Simulation summary

| Compound | Space group | Theory | Result |
|---|---|---|---|
| ZrMoSe3Te | P3m1 | rVV10 | density of states within about 0.2 eV of the Fermi energy 0.452 states/eV per atom |
| TiV2Sb | P42/mmc | r²SCAN+D3(BJ) | density of states within about 0.2 eV of the Fermi energy 1.147 states/eV per atom |
| MoAs | Cmcm | AM05 | density of states within about 0.2 eV of the Fermi energy 0.879 states/eV per atom; mean Fermi speed 4.178 10⁵ m/s |
| ScSrSb | I4/mmm | PBEsol+SOC | density of states within about 0.2 eV of the Fermi energy 1.301 states/eV per atom |